Formula & Space group & System & Method & Remark & Result \\
\hline
amorphous oxide with a metal composition of In:Ga:Zn = 1:2:1 & - & In atom (bonded to 6 O; 3.61 Å from the defect) at interstitial H (charge -1; as a hydroxyl; nearest metals Ga at 2.2 Å, Zn at 2.4 Å, Zn at 2.5 Å, Ga at 2.5 Å and Zn at 2.6 Å) & DFT-r2SCAN & not checked against measurements; a learned potential made the glass; metals trap two of the electrons, and in HSE06 such forms are almost never as stable as charge +1; includes a lasting rearrangement of the glass; without the cell's charged background, about 0.2 eV higher per unit of positive charge; with the core hole its sign may differ & initial-state In 1s binding-energy shift (relative to its element's mean in the defect-free film) 0.06 eV; initial-state In 1s binding-energy shift (relative to the same atom without the defect) 0.22 eV \\
aqueous conversion of [Pt(C2H6NO)(H2O)2]⁺ (square planar, singlet, ligand bound by 1 alcohol O and 1 amine N) to [Pt(C2H7NO)(OH)(H2O)2]⁺ (square planar, singlet, ligand bound by 1 amine N, protonated at alcohol O) & - & balanced by liquid water; ligand, in any protonation state: ethanolamine & ωB97M-V/SMD//B3LYP-D4 with no outer waters & not checked against measurements & standard Gibbs energy change at 25 °C 12.8 kJ/mol \\
α-GaN & - & Ir substitutional on Ga, charge +1, spin 1/2, about Cs symmetry, nucleus: Ir with 4 N at 1.97 to 2.00 Å, part of the defect and with the most spin & DFT-HSE06 & transition-metal guests' couplings missed their lab check; the orbital term is left out, and may be large; the isotropic part lacks core polarization; in a test radical the isotropic part was over 25% off the all-electron value & axial ¹⁹³Ir hyperfine coupling b (A∥ = a + 2b) 24.6 MHz \\
the reaction Mo(N(CH3)2)2N* → Mo(N(CH3)2)2* + N* on Mo/N-terminated β-Mo2N(001) & - & - & harmonic transition-state theory on RPBE//rev-vdW-DF2 & - & log10 of the forward rate constant in s⁻¹ (200 °C) -2.3; log10 of the forward rate constant in s⁻¹ (300 °C) 0.5; log10 of the forward rate constant in s⁻¹ (400 °C) 2.4; log10 of the backward rate constant in s⁻¹ (300 °C, per site at unit coverages) 2.8 \\
low quartz (SiO$_2$) & - & C–Li complex (C$_\text{O}$–Li$_\text{i}$), N↑ − N↓ equivalent to 1 μB at q = +2 and 2 μB at q = +1, higher-lying local minimum at q = +1 & DFT-r2SCAN & one charge is never the lowest (negative U); the pair isn't bound at some charges; one vibration describes it poorly; such values missed their lab check & Huang Rhys factor (charge +2, from the geometry of charge +1) 51; effective phonon energy (charge +2, along the +2/+1 configuration coordinate) 32 meV; effective phonon energy (charge +1, along the +2/+1 configuration coordinate) 21 meV; emission width at 0 K (hole capture at charge +1) 0.50 eV \\
diamond cubic Si & Fd-3m & Se on Si's site, neutral, 1e20 defects/cm³ & PBEsol (partly with r2SCAN force constants) + T-matrix and Boltzmann transport & the same calculation in r2SCAN missed its lab check; rough, as its electronic state depends on the k-points; the force constants are rough; sensitive to a small gap between the defect's levels & mean phonon-defect scattering rate from the mass change alone (1 THz) 0.12 ns⁻¹; mean phonon-defect scattering rate from the mass change alone (1.5 THz) 0.77 ns⁻¹; mean phonon-defect scattering rate from the mass change alone (2 THz) 3.8 ns⁻¹; mean phonon-defect scattering rate from the mass change alone (3 THz) 100 ns⁻¹; mean phonon-defect scattering rate from the mass change alone (4 THz) 53 ns⁻¹; mean phonon-defect scattering rate from the mass change alone (6 THz) 36 ns⁻¹ \\
an As vacancy near the interface of pseudomorphic In0.5Ga0.5P on GaAs(001) & - & 4.9 Å into the GaAs from interface 1, at a site bonded to 4 Ga & HISS & one site in one model; the same calculation in HSE06 missed its lab check & transition level above valence band of GaAs (+3/+1) 0.15 eV; transition level above valence band of GaAs (+1/-1) 0.98 eV \\
InP (110) surface, no adsorbates & - & etch step *InF + HF(g) → *InF-F + H (on 1 P), where F is shared with In (HF splitting its H-F bond; once the site has reacted with 1 HF), lateral cell area of 1.47 nm² & ωB97M-V//r2SCAN+rVV10 & not checked against measurements; a barrierless path may exist; a higher saddle may lie on the way; a lower path may exist & activation barrier (from the adsorbed state) 0.85 eV; transition-state energy (relative to the separated reactants) -0.25 eV; reverse barrier (from an intermediate) 0.56 eV \\
Gd,Si-codoped t-Hf$_{0.5}$Zr$_{0.5}$O$_2$ (P42/nmc) with 12.5% Gd and 6.25% Si on the cation sublattice and 3.12% of O sites vacant for charge compensation & - & relaxed lattice parameters and positions (zero stress), one Hf$_{13}$Zr$_{13}$Gd$_4$Si$_2$O$_{62}$ SQS, no configurational averaging & r2SCAN+rVV10 & the tetragonal cell is distorted, and is tetragonal only on average & mean Born effective charge of Gd 4.04 e; mean Born effective charge of Hf 5.22 e; mean Born effective charge of Zr 5.30 e; mean Born effective charge of Si 3.85 e; mean Born effective charge of O -2.59 e \\
amorphous oxide with a metal composition of In:Ga:Zn = 1:1:4 & - & H on metal at an O vacancy holding two H (charge +2) & DFT-r2SCAN & such values missed their lab check, which had only other elements; a learned potential made the glass; some sites aren't minima in HSE06 & size of the quadrupole coupling C_Q of ²H (mean over 6 sites) 0.050 MHz; size of the quadrupole coupling C_Q of ²H (lowest of 6 sites) 0.040 MHz; size of the quadrupole coupling C_Q of ²H (highest of 6 sites) 0.062 MHz; scatter (1σ) of the size of the quadrupole coupling C_Q of ²H (over 6 sites) 0.010 MHz \\
Ru2Al3 & I4/mmm & free-standing 0.47 nm diameter [100] nanowire, 4 atoms per repeat, as Al2Ru2 & DFT-r2SCAN & - & share of the bulk's bonds lost in the ideal cut (bonds of up to 3.18 Å) 50 %; share of undercoordinated atoms in the ideal cut 100 % \\
W & Im-3m, cubic & migration of the Zr$_\text{W}$–V$_\text{W}$ pair, path: the lowest for long-range travel & DFT-r2SCAN & the same calculation in PBEsol missed its lab check & migration volume (positive if pressure raises the barrier) 0.7 Å³; slope of the migration barrier with tensile biaxial strain in the (110) plane (minimum over orientations) -76 meV/%; slope of the migration barrier with tensile biaxial strain in the (110) plane (maximum over orientations) 57 meV/%; slope of the migration barrier with tensile strain under uniaxial stress along [100] (minimum over orientations) -11 meV/%; slope of the migration barrier with tensile strain under uniaxial stress along [100] (maximum over orientations) 3 meV/% \\